Calculated properties

| crystal | space group | case | method | remark | result |
|---|---|---|---|---|---|
| ordered In0.75Ga0.25Se0.75S0.25 | P3m1, trigonal | neutral antisite sulfur on the selenium sublattice (site 1 of 3), 32-atom simulation cell, with respect to the elemental phases | PBE+D3(BJ) | - | formation energy -0.29 eV |
| RuNiAl2 | Fm-3m, cubic | substitutional gold impurity at the nickel site, 1 in every 8 substituted | MS2 | doubtful: it includes the strain energy of another functional's geometry | substitution energy 1.00 eV |
| Zr3Cu2Zn | Fd-3m | - | GGA-PBE | - | density of states within about 0.4 eV of the Fermi level 0.994 states/eV per atom |
| ordered PbS0.8Se0.2(010) surface | Immm, orthorhombic | 11.9 Å slab | revTPSS | - | ionization potential 4.38 eV |
| ordered AlP0.4As0.6(010) surface | Cm, monoclinic | 4.0 Å slab | GGA-PBE | doubtful: it includes the strain energy of another functional's geometry | surface energy 0.64 J/m² |
| NiCuAl | I4mm, tetragonal | - | DFT-LDA | - | density of states within about 0.2 eV of the Fermi level 0.437 states/eV per atom |
| HfSnO4 | Cmmm | F substituting for O (next to 1 Hf and 2 Sn), 1 in 16 | r²SCAN | doubtful: it includes the strain energy of another functional's geometry | substitution energy 0.91 eV |
| CuPt-ordered GaAlAs2 | R3m | (11-20) surface, 8.0 Å film | HSE06@PBE | - | ionization potential 5.52 eV |